At the r²SCAN level, the (10$\bar{1}$0) surface plane of Ti$_{5}$Sn$_{3}$ [P6$_{3}$/mcm] (top layer Sn, then Ti) shows a direction-averaged surface stress (tensile positive) of 3.3 N/m.

At the r2SCAN+rVV10 level, the (10$\bar{1}$) surface plane of titanium trisulphide [P2$_{1}$/m] (top layer half a plane of S, then Ti, half a plane of S and S) shows a direction-averaged surface stress (tensile positive) of 0.2 N/m.

At the r²SCAN level, the (100) surface plane of orthorhombic dicalcium silicide [Pnma] (top layer Ca, then Ca and 2 Si) shows a direction-averaged surface stress (tensile positive) of 1.1 N/m.

According to r²SCAN, the (111) surface plane of MnGa$_{3}$ [P4$_{2}$/mnm] (top layer half a plane of Ga, then Ga) has a direction-averaged surface stress (tensile positive) of 0.4 N/m.